{"formula": "am-InGaZnO4", "case": "O atom (neighbours Ga at 1.85 Å (which has 5 O), Ga at 1.89 Å (5 O), Zn at 1.92 Å (5 O); 3.03 Å from the defect) at an O vacancy holding two H (charge 0; as two H on metals; the missing O was bonded to 1 Ga and 2 Zn; nearest metals Zn at 1.5 Å, Zn at 2.7 Å, Zn at 2.8 Å, Zn at 3.5 Å and Ga at 3.5 Å)", "xc": "LAK ΔSCF on r2SCAN geometries", "remark": "not checked against measurements; a learned potential made the glass; the structure isn't a minimum in HSE06; includes a lasting rearrangement of the glass", "EB(O 1s) − ⟨EB(O 1s, defect-free film)⟩ [eV]": -0.30}
{"formula": "the gas-phase dissociation AsMe → As + CH3", "xc": "CCSD(T)//ωB97X-D3(BJ)", "remark": "not checked against measurements", "bond dissociation energy (BDE) at 0 K [eV]": 2.25}
{"formula": "non-crystalline In–Ga–Zn oxide with [In]:[Ga]:[Zn] = 2:1:1", "case": "O atom (bonded to 2 In and 1 Zn; to 3 In and 1 Zn without the defect; 2.42 Å from the defect) at an O vacancy (charge 0; the missing O was bonded to 4 In; nearest metals In at 1.9 Å, In at 2.2 Å, In at 2.6 Å, In at 2.7 Å and Zn at 3.2 Å)", "xc": "HSE06 on r2SCAN geometries", "remark": "such values missed their lab check; a learned potential made the glass", "¹⁷O quadrupolar coupling constant C_Q [MHz]": 3.88}
{"formula": "gas-phase reaction Al(N(CH3)2)Br2 → AlHBr2 + CH3NCH2", "xc": "transition-state theory on ωB97M-V//PBE0-D3(BJ) with Lindemann falloff", "remark": "this method missed its lab check on main-group rates; the saddle lies below the separated products", "log10 of the rate constant in s⁻¹ at 300 °C in 100 Pa of N2": -1.8}